First-principles data

[DFT (PBE)] ordered Ga₀.₂₅Sc₀.₆₂₅In₀.₁₂₅N [P1, No. 1] (remark: doubtful: the cell and its end members may not have kept one structure): GaIn₃N₄–GaSc₃N₄ mixing energy (Cm endmembers as reference) = 33.34 meV/atom